We ran MACE-MPA-0 (machine-learned potential) on a (11-20)-oriented rhombohedral Bi2Ni2TiMg surface (#160) (4.3 Å thick) and found that its specific surface energy is 0.77 J/m^2. When the (11-20) surface of In2PAs (R-3m) (5.9 Å film) is calculated with PBEsol, the electronic density of states near the Fermi level (within about 0.2 eV) is 0.774 states/eV per atom. When monoclinic HfCaRb2Se4 (#12) is calculated with PET-MAD-S 1.6 (machine-learned potential), the minimum optical phonon frequency ω_min at the Γ point (imaginary modes negative) is 52.18 cm-1. When monoclinic AlSc2N3 (#15) is calculated with PBEsol, the isotropic aggregate V_S is 6.152 km/s and the elastic Debye temperature θ_D is 929.0 K. When a 2D sheet of monoclinic Sb4SSe3Te2 (#8) (layer count 1) is calculated with HSE06@PBE (remark: doubtful), the EA is 4.67 eV. When monoclinic AlInPSb (#6) is calculated with PBE, the bulk elastic modulus is 53 GPa. When a sheet of Hf3Se5S is calculated with revPBE, the EA is 4.81 eV. When a (11-20)-oriented 211 MAX phase AlZr2C surface (6.6 Å thick) is calculated with PBE, the E_vac − E_F is 2.42 eV. When the (11-20) surface of FeTaN2 (P-6m2) (5.9 Å film) is calculated with PBE, the magnetic moment per atom is 0.52 μB/atom. We ran PBE on a (001)-oriented beta-TaNO surface (7.7 Å thick) (remark: doubtful: it includes the strain energy of another functional's geometry) and found that its specific surface energy is 1.52 J/m^2. We ran r²SCAN on a sheet of Ge2TeSSe2 (remark: doubtful) and found that its enthalpy of mixing from the two-dimensional end members GeSSe and GeTeSe of the same structure type is 20.68 meV/atom. When orthorhombic Al2GaInPAs3 (#38) is calculated with PBEsol, the bulk elastic modulus is 69 GPa.